r2SCAN+rVV10 shifted to the HSE06 gap gives Cs₂CePmSe₄ in P2/m a refractive index along c* at a wavelength of 589 nm of 2.11, a real part of the refractive index for E ∥ b at 589 nm of 2.20 and a refractive index along the a axis at 589 nm of 2.20.
r2SCAN+U shifted to the HSE06 gap gives Magnéli phase Ti₅O₉ a RI at 589 nm (vibration direction 53° from a) of 1.05, a refractive index at 589 nm for light polarized at 20° to b of 2.15 and a RI at 589 nm (vibration direction 52° from a) of 2.44.
r2SCAN+rVV10 shifted to the HSE06 gap gives YAg3Sc2Te6 in C2/m a refractive index along c* at a wavelength of 589 nm of 3.84, a refractive index along the a axis at 589 nm of 4.43 and a real part of the refractive index for E ∥ b at 589 nm of 4.43.
r2SCAN+U shifted to the HSE06 gap predicts that Sr₂Co(PO₄)₂ in P2₁/c has a real part of the refractive index for E ∥ b at 589 nm of 1.67, a RI at 589 nm (vibration direction 39° from a) of 1.67 and a principal refractive index at 589 nm (axis inclined 46° to c) of 1.68.
r2SCAN shifted to the HSE06 gap + spin-orbit coupling predicts that KPbAs in P6₃mc has a refractive index perpendicular to the c axis at 589 nm of 4.03 and a RI at 589 nm (along c) of 2.87.
r2SCAN+U shifted to the HSE06 gap gives NaVF₄ in P2₁/c a principal refractive index at 589 nm (axis inclined 4° to c) of 1.45, a 589 nm index of refraction with vibration direction approximately normal to (100) of 1.51 and a real part of the refractive index for E ∥ b at 589 nm of 1.52.
r2SCAN+rVV10 shifted to the HSE06 gap gives 1T-Sc₂CCl₂ a refractive index perpendicular to the c axis at 589 nm of 3.97 and a RI at 589 nm (along c) of 2.64.
r2SCAN shifted to the HSE06 gap predicts that Ba2Mg2As2O in C2/m has a RI at 589 nm (vibration direction 7° from a) of 2.93, a real part of the refractive index for E ∥ b at 589 nm of 3.02 and an index of refraction at 589 nm almost perpendicular to the ab-plane of 3.08.
r2SCAN shifted to the HSE06 gap gives LiBeAs in P4/nmm a refractive index perpendicular to the c axis at 589 nm of 3.21 and a RI at 589 nm (along c) of 3.05.
r2SCAN shifted to the HSE06 gap predicts that Cs₄Mg₃H₁₀ in Cmce has a refractive index along the a axis at 589 nm of 1.83, a real part of the refractive index for E ∥ b at 589 nm of 1.82 and a RI at 589 nm (along c) of 1.82.
r2SCAN+rVV10 shifted to the HSE06 gap predicts that C₁₀H₈Br₂CdCl₂N₂ in P2₁/c has a RI at 589 nm (vibration direction 26° from a) of 1.65, a real part of the refractive index for E ∥ b at 589 nm of 1.96 and a principal refractive index at 589 nm (axis inclined 26° to c) of 2.02.
r2SCAN shifted to the HSE06 gap gives BiRhO₃ in Cmcm a refractive index along the a axis at 589 nm of 3.43, a real part of the refractive index for E ∥ b at 589 nm of 3.20 and a RI at 589 nm (along c) of 3.14.
r2SCAN+rVV10 shifted to the HSE06 gap predicts that CsZr6CI14 in Cmce has a refractive index along the a axis at 589 nm of 2.74, a real part of the refractive index for E ∥ b at 589 nm of 2.61 and a RI at 589 nm (along c) of 2.33.
r2SCAN shifted to the HSE06 gap gives monoclinic praseodymium titanate a principal refractive index at 589 nm (axis inclined 3° to c) of 2.19, a 589 nm index of refraction with vibration direction approximately normal to (100) of 2.23 and a real part of the refractive index for E ∥ b at 589 nm of 2.26.
r2SCAN+U+rVV10 shifted to the HSE06 gap gives FrTi2Cl7 in P21/m a RI at 589 nm (vibration direction 29° from a) of 1.83, a principal refractive index at 589 nm (axis inclined 30° to c) of 1.94 and a real part of the refractive index for E ∥ b at 589 nm of 1.96.
r2SCAN+rVV10 shifted to the HSE06 gap gives CsLiHgTe₂ in I4̄m2 a refractive index perpendicular to the c axis at 589 nm of 3.07 and a RI at 589 nm (along c) of 2.92.
r2SCAN+U shifted to the HSE06 gap predicts that YNi2PaO6 in P21/c has a principal refractive index at 589 nm (axis inclined 61° to c) of 2.09, a RI at 589 nm (vibration direction 28° from a) of 2.15 and a real part of the refractive index for E ∥ b at 589 nm of 2.16.
r2SCAN+rVV10 shifted to the HSE06 gap gives C₆H₉O₉P₃ in P1̄ a RI at 589 nm (vibration direction 9° from a) of 1.57, a refractive index at 589 nm for light polarized at 31° to b of 1.78 and a principal refractive index at 589 nm (axis inclined 52° to c) of 1.80.
r2SCAN+rVV10 shifted to the HSE06 gap predicts that C15H14N2O in P-1 has a principal refractive index at 589 nm (axis inclined 27° to c) of 1.66, a refractive index at 589 nm for light polarized at 27° to b of 1.85 and a RI at 589 nm (vibration direction 28° from a) of 1.92.
r2SCAN shifted to the HSE06 gap gives NiGeS in Pca2₁ a refractive index along the a axis at 589 nm of 5.33, a real part of the refractive index for E ∥ b at 589 nm of 6.10 and a RI at 589 nm (along c) of 5.44.
r2SCAN shifted to the HSE06 gap predicts that RbThBS4 in P21/m has an index of refraction at 589 nm almost perpendicular to the ab-plane of 2.29, a real part of the refractive index for E ∥ b at 589 nm of 2.39 and a RI at 589 nm (vibration direction 4° from a) of 2.45.
r2SCAN+rVV10 shifted to the HSE06 gap predicts that NaPbBiS3 in P21/m has an index of refraction at 589 nm almost perpendicular to the ab-plane of 3.50, a real part of the refractive index for E ∥ b at 589 nm of 3.70 and a RI at 589 nm (vibration direction 4° from a) of 3.70.
r2SCAN+rVV10 shifted to the HSE06 gap predicts that C16H11F3N2O3 in P-1 has a RI at 589 nm (vibration direction 49° from a) of 1.61, a refractive index at 589 nm for light polarized at 36° to b of 2.00 and a principal refractive index at 589 nm (axis inclined 21° to c) of 2.07.
r2SCAN+rVV10 shifted to the HSE06 gap predicts that C₄H₂O₄N₂ in P2₁/c has a principal refractive index at 589 nm (axis inclined 13° to c) of 1.59, a real part of the refractive index for E ∥ b at 589 nm of 1.82 and a RI at 589 nm (vibration direction 21° from a) of 2.04.